First-principles data

Tl2ZrS3 (P21/m), (100) surface
functional: r²SCAN+rVV10
surface energy: 0.28 J/m²

(130)-oriented Cu<sub>6</sub>Sm<sub>3</sub>Sn<sub>5</sub> surface (Immm)
functional: r²SCAN
surface energy: 0.97 J/m²

(010)-oriented HoPdSn surface (Pnma)
functional: r²SCAN
surface energy: 1.21 J/m²

(0001)-oriented BaMgO<sub>8</sub>Si<sub>2</sub>Sr<sub>2</sub> surface (P-3m1)
functional: r²SCAN
surface energy: 1.10 J/m²

(111)-oriented B<sub>3</sub>O<sub>6</sub>Sb surface (C2)
functional: r²SCAN
surface energy: 0.64 J/m²

(001)-oriented O<sub>5</sub>Sr<sub>2</sub>Zn<sub>3</sub> surface (Immm)
functional: r²SCAN
surface energy: 1.04 J/m²

(213)-oriented HgPd<sub>3</sub> surface (I4/mmm)
functional: r²SCAN
surface energy: 1.37 J/m²

Hf2Ga (I4/mcm), (001) surface
functional: r²SCAN
surface energy: 2.07 J/m²